Computed values

DD-r2SCAN run on 4H-SiC in #186, As-Cl pair (As_Si–Cl_C), on a hexagonal Si lattice site and a quasi-cubic C lattice site, total spin moment 1 μB in the +3 charge state and 0 μB in the +2 charge state (remark: the pair isn't bound at some charges; such barriers missed their lab check, and real ones can be far lower) finished: classical capture barrier from the configuration-coordinate curves (hole capture at charge +2) = 0.12 eV, Marcus capture barrier (hole capture at charge +2) = 0.10 eV
HISS run on wurtzite ZnO in P63mc, Re on Zn's site, net spin 2 μB at charge +3 and 3 μB at charge +2 (remark: from an extrapolated curve; such barriers missed their lab check, and real ones can be far lower) finished: classical capture barrier from the configuration-coordinate curves (electron capture at charge +3) = 0.03 eV, Marcus capture barrier (electron capture at charge +3) = 0.03 eV, Marcus capture barrier (hole capture at charge +2) = 0.15 eV
HSE run on alpha-quartz SiO₂, P-H pair (P_Si–Hᵢ), total spin moment of 0 μB in the 0 charge state and 1 μB in the -1 charge state (remark: one charge is never the lowest (negative U); one vibration describes it poorly; such barriers missed their lab check, and real ones can be far lower) finished: classical capture barrier from the configuration-coordinate curves (electron capture at charge 0) = 0.60 eV
r²SCAN run on alpha-Al2O3 in R-3c, As on O's site, net spin 1 μB at charge 0 and 0 μB at charge -1 (remark: such barriers missed their lab check, and real ones can be far lower) finished: classical capture barrier from the configuration-coordinate curves (electron capture at charge 0) = 0.94 eV, Marcus capture barrier (electron capture at charge 0) = 0.96 eV, classical capture barrier from the configuration-coordinate curves (hole capture at charge -1) = 1.91 eV, Marcus capture barrier (hole capture at charge -1) = 1.67 eV
HSE run on MgO, Mn substituting for Mg, total spin moment of 4 μB in the +1 charge state and 5 μB in the 0 charge state (remark: such barriers missed their lab check, and real ones can be far lower) finished: classical capture barrier from the configuration-coordinate curves (electron capture at charge +1) = 0.57 eV, Marcus capture barrier (electron capture at charge +1) = 0.69 eV, Marcus capture barrier (hole capture at charge 0) = 0.13 eV
HISS run on monoclinic InGaZnO₄ in #10, N-Zn pair (N_O–Zn_Ga), with an ordered cation distribution, O site with local environment 2 Ga + 2 Zn, mean neighbour distance 1.99 Å, net spin moment 2 μB when the charge is +2 and 1 μB when it is +1, in a metastable geometry when it is +2 (remark: one charge is never the lowest (negative U); such barriers missed their lab check, and real ones can be far lower) finished: classical capture barrier from the configuration-coordinate curves (electron capture at charge +2) = 0.11 eV, Marcus capture barrier (electron capture at charge +2) = 0.12 eV, classical capture barrier from the configuration-coordinate curves (hole capture at charge +1) = 0.01 eV, Marcus capture barrier (hole capture at charge +1) = 0.00 eV
HISS run on wurtzite GaN in P63mc, Li on Ga's site next to O on N's site, net spin 2 μB at charge +1 and 1 μB at charge 0 (remark: from an extrapolated curve; such barriers missed their lab check, and real ones can be far lower) finished: classical capture barrier from the configuration-coordinate curves (electron capture at charge +1) = 1.64 eV
HSE run on zinc-blende GaAs in F-43m, Be on Ga's site next to a vacancy of As, net spin 1 μB at charge -1 and 0 μB at charge -2 (remark: one charge is never the lowest (negative U); the pair isn't bound at some charges; one vibration describes it poorly; from an extrapolated curve; such barriers missed their lab check, and real ones can be far lower) finished: classical capture barrier from the configuration-coordinate curves (hole capture at charge -2) = 2.41 eV
HISS run on Si, C-Sb pair (C_Si–Sb_Si), total spin moment of 0 μB in the +1 charge state and 1 μB in the 0 charge state (remark: the pair isn't bound at some charges; the carrier changes its orbital on the way; from an extrapolated curve; such barriers missed their lab check, and real ones can be far lower) finished: classical capture barrier from the configuration-coordinate curves (electron capture at charge +1) = 0.04 eV, Marcus capture barrier (electron capture at charge +1) = 0.06 eV, Marcus capture barrier (hole capture at charge 0) = 0.20 eV
r²SCAN run on rutile (TiO₂), Os substituting for Ti, total spin moment of 2 μB in the +2 charge state and 3 μB in the +1 charge state (remark: depends on the cell's size; the host also self-traps holes; from an extrapolated curve; such barriers missed their lab check, and real ones can be far lower) finished: classical capture barrier from the configuration-coordinate curves (hole capture at charge +1) = 0.02 eV
HSE run on HfZrO₄ in #7, C-H pair (C_O–Hᵢ), O site, 1 Hf + 2 Zr neighbours at a mean 2.11 Å, net moment 0 μB at charge +3 and 1 μB at charge +2, metastable form at charge +2 (remark: it has rearranged away from the named sites; one charge is never the lowest (negative U); the carrier changes its orbital on the way; the host also self-traps holes; such barriers missed their lab check, and real ones can be far lower) finished: classical capture barrier from the configuration-coordinate curves (hole capture at charge +2) = 0.07 eV, Marcus capture barrier (hole capture at charge +2) = 0.04 eV